compound	symmetry	theory	result
rhombohedral Ta2V3Mo	R-3m, No. 166	PBEsol	K0 225 GPa
trigonal V4Cu2CN	P-3m1, No. 164	r2SCAN	density 6.611 g/cm3; average nearest-neighbor distance 2.146 angstrom; lattice parameter a 2.857 angstrom; c lattice constant 12.68 angstrom; average nearest-neighbor distance at the 12-coordinate Cu site 2.755 angstrom